Calculated properties

Compound; Space group; Method; Result
Pt2Cu3Zn8; C2/m; r2SCAN meta-GGA; "minimum Cu–Cu interatomic distance 2.40 Å; shortest Pt–Zn distance 2.45 Å; minimum Zn–Zn interatomic distance 2.45 Å; shortest Cu–Zn distance 2.46 Å"
RbTlCoBr4; P2_1/m, no. 11; r2SCAN+U+rVV10; "shortest Co–Br distance 2.40 Å; shortest Tl–Br distance 3.31 Å; shortest Rb–Br distance 3.34 Å"
Sc6Fe2Pd; Immm; r2SCAN meta-GGA; "minimum Fe–Fe interatomic distance 2.11 Å; shortest Sc–Fe distance 2.59 Å; shortest Sc–Pd distance 2.82 Å"
CaIr2Zn5; Immm, no. 71; r2SCAN meta-GGA; "shortest Ir–Zn distance 2.42 Å; shortest Ca–Ir distance 3.11 Å"
TiIrGe; Pnma, no. 62; r2SCAN meta-GGA; "shortest Ir–Ge distance 2.43 Å; shortest Ti–Ge distance 2.70 Å"
silver(I) oxide; Ibam, no. 72; r2SCAN meta-GGA; shortest Ag–O distance 2.09 Å
Li3YU2Te6; C2/m; r2SCAN+rVV10; "shortest Li–Te distance 3.02 Å; shortest Y–Te distance 3.08 Å; shortest U–Te distance 3.15 Å"
C2H14Mn2N2O10P2; P1, no. 1; r2SCAN+U+rVV10; "shortest H–O distance 0.98 Å; shortest N–H distance 1.03 Å; shortest H–C distance 1.09 Å; shortest P–O distance 1.53 Å; shortest Mn–O distance 2.10 Å"
RbK2GeF8; P2/m, no. 10; r2SCAN meta-GGA; "shortest Ge–F distance 1.80 Å; minimum F–F interatomic distance 1.94 Å; shortest K–F distance 2.59 Å; shortest Rb–F distance 2.93 Å"
BaPt2In3; C2/m, no. 12; r2SCAN meta-GGA; "shortest Pt–In distance 2.67 Å; shortest Ba–Pt distance 3.37 Å; shortest Ba–In distance 3.46 Å"
Hf3Zr4TaN8; R-3m, no. 166; r2SCAN meta-GGA; "shortest Ta–N distance 2.23 Å; shortest Hf–N distance 2.24 Å; shortest Zr–N distance 2.30 Å"
AgSn3Te4; P2/c, no. 13; r2SCAN+rVV10; "shortest Ag–Te distance 3.01 Å; shortest Sn–Te distance 3.07 Å"
AgIn4Ga; I4/mcm, no. 140; r2SCAN meta-GGA; "shortest In–Ga distance 2.96 Å; shortest Ag–Ga distance 2.97 Å"
C11H16N2O5S; P-1, no. 2; r2SCAN+rVV10; "shortest H–O distance 0.99 Å; shortest H–N distance 1.03 Å; shortest C–H distance 1.08 Å; shortest O–N distance 1.23 Å; shortest C–O distance 1.24 Å; minimum C–C interatomic distance 1.39 Å"
Pt4InP; P4/mmm, no. 123; r2SCAN meta-GGA; "shortest Pt–P distance 2.43 Å; shortest Pt–In distance 2.79 Å"
Sc2Ni3Al; P6_3/mmc, no. 194; r2SCAN meta-GGA; "shortest Ni–Al distance 2.45 Å; shortest Sc–Ni distance 2.81 Å"
La6NiAg; I4/mmm, no. 139; r2SCAN meta-GGA; "shortest La–Ag distance 3.20 Å; shortest La–Ni distance 3.20 Å; minimum La–La interatomic distance 3.55 Å"
BaPtSb2; P2/m, no. 10; r2SCAN+rVV10; "shortest Pt–Sb distance 2.68 Å; shortest Ba–Pt distance 3.17 Å"
Zr6FeS2; Pnnm, no. 58; r2SCAN meta-GGA; "shortest Zr–Fe distance 2.63 Å; shortest Zr–S distance 2.65 Å"
CaLa2Pd4Ga2; C2/m, no. 12; r2SCAN meta-GGA; "shortest Pd–Ga distance 2.55 Å; shortest La–Pd distance 2.91 Å; shortest Ca–Pd distance 3.02 Å"
Rb2Li3F5; Ibam; r2SCAN meta-GGA; "shortest Li–F distance 1.84 Å; shortest Rb–F distance 2.64 Å"
Ca3Pt2Ga2; Pbcm; r2SCAN meta-GGA; "shortest Pt–Ga distance 2.54 Å; shortest Ca–Pt distance 2.99 Å; shortest Ca–Ga distance 3.03 Å"
YRh2IrC; P4/mmm, no. 123; r2SCAN meta-GGA; "shortest Ir–C distance 2.03 Å; shortest Rh–C distance 2.11 Å; shortest Y–Rh distance 2.93 Å"
K2NiTiS4; C2/c; r2SCAN+rVV10; "shortest Ni–S distance 2.24 Å; shortest Ti–S distance 2.25 Å; shortest K–S distance 3.36 Å"
CsMo2O2(PO4)(P2O7); P2_1, no. 4; r2SCAN+U; "shortest P–O distance 1.50 Å; shortest Mo–O distance 1.66 Å; shortest Cs–O distance 2.93 Å"
RbTl2CrBr6; R-3, no. 148; r2SCAN+U+rVV10; "shortest Cr–Br distance 2.52 Å; shortest Rb–Br distance 3.30 Å; shortest Tl–Br distance 3.30 Å"
K2CrF5; C2/c, no. 15; r2SCAN+U; "shortest Cr–F distance 1.89 Å; shortest K–F distance 2.57 Å"
Ti3Mo2Pt; P4/mmm; r2SCAN meta-GGA; "shortest Ti–Mo distance 2.70 Å; shortest Ti–Pt distance 2.75 Å"
Ce2Cl5F2; Cmmm; r2SCAN+U; "shortest Ce–F distance 2.25 Å; shortest Ce–Cl distance 2.77 Å"
Ca2Pd3Ge2; Pmma, no. 51; r2SCAN meta-GGA; "shortest Pd–Ge distance 2.52 Å; shortest Ca–Pd distance 2.92 Å"
Li2GeSeS2; Cmc2_1, no. 36; r2SCAN meta-GGA; "shortest Ge–S distance 2.17 Å; shortest Ge–Se distance 2.41 Å; shortest Li–S distance 2.42 Å"
Tl2In2CrCl6; C2/m, no. 12; r2SCAN+U+rVV10; "shortest Cr–Cl distance 2.41 Å; shortest In–Cl distance 2.94 Å; shortest Tl–Cl distance 3.08 Å"